crystal & space group & case & method & remark & result \\
\hline
Co2AgAl2 & R3m & neutral Co-on-Ag antisite, 35-atom cell, from the pure elements & GGA-PBEsol & - & defect formation enthalpy ΔH$_f$ 0.24 eV \\
CsRbAg2HfSe4 & P2 & neutral Ag vacancy (site 2 of 2), 36-atom cell & r²SCAN & - & average outward displacement of the defect's nearest neighbors 0.029 Å; max. displacement of host atoms 0.118 Å \\
Hf$_2$Zr$_2$WC$_5$ (hafnium zirconium tungsten carbide) & R3m, rhombohedral & hafnium-site molybdenum (MoHf) (site 2 of 2), on 1 of 6 sublattice sites & PET-OMat-S (machine-learned potential) & doubtful: the cells may differ in a second way, such as a distortion that only some of them made, so their differences needn't come from the stated change & energy of substitution 2.04 eV \\
half-Heusler GePtTi & F$\bar{4}$3m, cubic & - & PBEsol+DMFT & - & long-time d-shell moment in the paramagnet (maximum over sites) 0.030 μ_B; max. instantaneous d moment 1.572 μ_B \\
CoPt3 & P4/mmm & (110) surface, 7.7 Å film & GGA-PBEsol & - & theoretical VBM–CBM gap 0.00 eV \\
BaGaAl & P4/nmm & (100) surface, 6.7 Å film & PBEsol+D3(BJ) & - & WF 2.99 eV \\
Ca$_3$MgTi$_4$O$_{12}$ (calcium magnesium titanium oxide) & Pm, monoclinic & - & rSCAN & doubtful: it includes the strain energy of another functional's geometry & ΔH$_f$ -3.41 eV/atom \\
L12 In$_3$Tm & - & - & LDA+U+SOC & - & net magnetization 0.20 μ_B/atom \\